ScTe2Sb3Se (R3m) / GGA-PBE (remark: doubtful) / near-Fermi-level density of states (DOS, window half-width ≈ 0.2 eV) 0.169 states/eV per atom
10H-ZnS (P63mc) / GLLB-SC / calculated direct gap E_g,dir 3.667 eV; vs experimental value: ZnS (sphalerite, F-43m): band gap 3.8 eV (p-type)
AlYSc2N4 (P4/mmm) / GGA-PBEsol / K_0 193 GPa
Al4TeSeS2 (R3m) / SevenNet-0+D3(BJ) (machine-learned potential) / formation energy -0.64 eV per atom
ZnSiO3 (Cm), -2% uniaxial strain along [001] / GGA-PBEsol / calculated E_g 0.99 eV
Ni3CoSi2 (P21/m) / GGA-PBEsol / shortest center-to-vertex distance in the Si coordination polyhedron 2.275 angstrom / maximum distance from Si to its first-shell neighbors 2.725 angstrom
ZrSSe (P-3m1) / B3LYP / calculated direct gap E_g,dir 1.766 eV
TiTaC2 (P4/mmm) / PET-MAD-S 1.6 (machine-learned potential) (remark: without LO-TO splitting) / ω_max(Γ) 572 cm^-1